Computed values

NbPd8 [I4/mmm, No. 139] was studied in SevenNet-l3i5 (machine-learned potential) (remark: without LO-TO splitting), where its top optical phonon equals 193 cm-1. CoPd2Ni [R3m, No. 160] was studied in EAM (force field) (remark: without LO-TO splitting), where its top optical phonon equals 271 cm-1. Within Stillinger-Weber (force field), Cd2HgS2Te [I-4m2, No. 119] (remark: without LO-TO splitting) is found to have a top optical phonon of 354 cm-1. Within GGA-PBEsol, Ca2Mg5Y [I4/mmm] (remark: without LO-TO splitting) is found to have a top optical phonon of 222 cm-1. Cu5Ge [Cmmm] was studied in PET-MAD-S 1.6 (machine-learned potential) (remark: without LO-TO splitting), where its top optical phonon equals 225 cm-1. LaNiAgSi2 [P4/nmm] was studied in PET-OMat-S (machine-learned potential) (remark: without LO-TO splitting), where its top optical phonon equals 329 cm-1. Within GGA-PBEsol, Ni7Cu2 [P-62m, No. 189] (remark: without LO-TO splitting) is found to have a top optical phonon of 301 cm-1. Within GGA-PBEsol, Ti3WRu4 [R-3m] (remark: without LO-TO splitting) is found to have a top optical phonon of 259 cm-1. La4Sc [I4/mmm] was studied in GGA-PBEsol (remark: without LO-TO splitting), where its top optical phonon equals 140 cm-1. ZrNb2CrC4 [R3m, No. 160] was studied in GGA-PBEsol (remark: without LO-TO splitting), where its top optical phonon equals 675 cm-1. Mn2Fe3 [C2/m, No. 12] was studied in MEAM (force field) (remark: without LO-TO splitting), where its top optical phonon equals 262 cm-1. Within GGA-PBEsol, V3Mn2Al2 [R-3m] (remark: without LO-TO splitting) is found to have a top optical phonon of 389 cm-1.